DFT results

Crystal, Symmetry, Method, Result
AgGaIn₂Sc₄, "R3̄m, No. 166", PET-OMAD-S (machine-learned potential), shear modulus (Hill average) 19.82 GPa; Young's modulus (Hill average) 54.71 GPa; elastic constant C11 132.5 GPa; elastic constant C12 57.21 GPa; elastic constant C13 38.20 GPa; elastic constant C33 152.3 GPa
AsI₆MnTl, "P312, No. 149", PBEsol+SOC, "largest spin moment on one atom 4.265 μB; largest orbital moment on one atom, in size 0.033 μB"